Computed values

1. spinel LiTi2O4 (Fd-3m), bands: r2scan, kelvin: 600: r²SCAN+DMFT on the frontier bands at 600 K single-axis instantaneous local moment (frontier-band DMFT) 0.70 μ_B